DFT results

## BRu₂ (P-6m2, hexagonal)
r2SCAN results
bulk modulus B0: 321 GPa

## AsS₂SbSe (P2₁/c, monoclinic)
r2SCAN+D4 results
bulk modulus B0: 18 GPa

## InLiPtZr (F-43m, cubic)
r2SCAN results
bulk modulus B0: 131 GPa

## CHfN₃Zr₃ (Pm-3m, cubic)
r2SCAN results
bulk modulus B0: 261 GPa

## Ag₃BFe₂ (P-3m1, trigonal)
r2SCAN results
bulk modulus B0: 118 GPa

## B₁₂Ba₂LiNaSe₂ (C2/m, monoclinic)
r2SCAN results
bulk modulus B0: 77 GPa

## AlScY (I4/mmm, tetragonal)
r2SCAN results
bulk modulus B0: 62 GPa

## HgTe₂ (P3₂21, trigonal)
r2SCAN+rVV10 results
bulk modulus B0: 21 GPa

## AlLi₂Ru (F-43m, cubic)
r2SCAN results
bulk modulus B0: 89 GPa

## C₄NNb₅ (I4/m, tetragonal)
r2SCAN results
bulk modulus B0: 306 GPa

## La3SnN (P63/mmc)
r2SCAN results
bulk modulus B0: 68 GPa

## Pd7PtIn2Al2 (Pm)
r2SCAN results
bulk modulus B0: 161 GPa

## AlLiSi₂Y₄ (I4/mcm, tetragonal)
PBEsol results
bulk modulus B0: 64 GPa

## C₅Ti₆ (C2/m, monoclinic)
r2SCAN results
bulk modulus B0: 215 GPa

## Hf₇N₁₀Nb₂Rb (P-6m2, hexagonal)
r2SCAN results
bulk modulus B0: 228 GPa

## CuHg₂Ti₂ (I4/mmm, tetragonal)
r2SCAN+rVV10 results
bulk modulus B0: 110 GPa

## Be₃CdS₅Zn (P2₁, monoclinic)
r2SCAN+rVV10 results
bulk modulus B0: 86 GPa

## TaCo2Ir (I4/mmm)
r2SCAN results
bulk modulus B0: 232 GPa

## Hg₃SSe₂ (Cc, monoclinic)
r2SCAN+rVV10 results
bulk modulus B0: 56 GPa

## AsPSe₃ (P2₁/c, monoclinic)
r2SCAN+D4 results
bulk modulus B0: 17 GPa

## LuNi₈Pd₁₀ScTi₄ (P4/mmm, tetragonal)
r2SCAN results
bulk modulus B0: 183 GPa

## As₂Mg₂Sr (P-3m1, trigonal)
r2SCAN results
bulk modulus B0: 52 GPa

## CoLa₂Ni (Amm2, orthorhombic)
r2SCAN results
bulk modulus B0: 41 GPa

## Co₂Ge₃Sm₃ (Cmcm, orthorhombic)
r2SCAN results
bulk modulus B0: 89 GPa

## As₄Br₂F₄Ir₄Sr₅ (I4mm, tetragonal)
r2SCAN+rVV10 results
bulk modulus B0: 74 GPa

## Ti2Mo6Al (P-3m1)
r2SCAN results
bulk modulus B0: 194 GPa

## Ba₂Cu₄P₅Ru₂ (I4/mmm, tetragonal)
r2SCAN results
bulk modulus B0: 88 GPa

## PdAg2S (Cmcm)
r2SCAN results
bulk modulus B0: 84 GPa

## LiTe₂Y (R-3m, rhombohedral)
r2SCAN results
bulk modulus B0: 34 GPa

## marcasite sodium hyperoxide
r2SCAN+rVV10 results
bulk modulus B0: 38 GPa

## HgIr₂Se₄ (Fd-3m, cubic)
r2SCAN results
bulk modulus B0: 98 GPa

## BeCd₃Te₄ (P-43m, cubic)
r2SCAN+rVV10 results
bulk modulus B0: 46 GPa